Calculated properties

Compound & Symmetry & Functional & Net magnetic moment [μB/atom] & lab value \\
\hline
Pd$_2$CrO$_6$ & P-1 & r2SCAN+rVV10 & 0.22 & - \\
CeRhSn2 & Cmcm & r²SCAN & 0.00 & - \\
RbUTe$_2$Cl & P2$_1$/m & r2SCAN+rVV10 & 0.40 & - \\
Cu3O3F & P-1 & r²SCAN & 0.00 & - \\
PuO$_2$(IO$_3$)$_2$ & P2$_1$/c & r2SCAN+rVV10 & 0.18 & - \\
K$_2$BaPu$_3$O$_{12}$ & P-1 & r²SCAN & 0.11 & - \\
Y5GeSi2 & I4/mcm & r²SCAN & 0.10 & - \\
TiCo$_2$Pd & P4/mmm & r²SCAN & 0.45 & - \\
YAcNpO$_6$ & P-31c & r²SCAN & 0.11 & - \\
FeNi$_3$ & Cmmm & r²SCAN & 1.28 & FeNi3 (Cu3Au type, Pm-3m): saturation moment per atom 1.2 μB (ordered, approximate) \\
Sr$_4$CuZnW$_2$O$_{12}$ & P4/m & r²SCAN & 0.00 & - \\
ScRu$_2$In & Fm-3m & r²SCAN & 0.10 & - \\
Cs2OsCl6 & Fm-3m & r2SCAN+rVV10 & 0.22 & - \\
Ba$_2$PtPuO$_6$ & C2/m & r²SCAN & 0.20 & - \\
V3Te2Se4 & P3m1 & r2SCAN+rVV10 & 0.00 & - \\
V$_4$MnRh$_5$ & P4/mmm & r²SCAN & 0.00 & - \\
CuMnSnSe$_4$ & Imma & r²SCAN & 0.56 & - \\
Y$_2$ZnAl$_2$ & C2/m & r²SCAN & 0.11 & - \\
NbWFe$_4$ & F-43m & r²SCAN & 1.62 & - \\
Y$_4$PdAl & F-43m & r²SCAN & 0.00 & - \\
La$_3$CoGa$_3$Sn$_2$ & P-62m & r²SCAN & 0.08 & - \\
C$_{16}$H$_{12}$CoN$_8$ & P-1 & r2SCAN+rVV10 & 0.00 & - \\
Gd$_3$Ni$_8$Sn$_4$ & P6$_3$mc & r²SCAN & 1.57 & - \\
U$_6$Mn & I4/mcm & r²SCAN & 0.28 & - \\